Simulation summary

rev-vdW-DF2 run on solid Zr(C7H7)(C5H4Me) (C7H7 has SMILES C1=CC=C[CH-]C=C1), molecular crystal, sp. gr. P21/c, Z(primitive) = 4 (remark: this method missed its lab check on differences between like compounds) finished: Δ_subE_ZPE = -3.0 kJ/mol
rev-vdW-DF2 run on sublimation Ga2(OSiMe3)2Cl4(s) → Ga2(OSiMe3)2Cl4(g), molecular crystal, space group P21/c, Z = 2 in the primitive cell, hypothetical structure based on the Al analogue (remark: this method missed its lab check on differences between like compounds) finished: Δ_subE_ZPE = -3.4 kJ/mol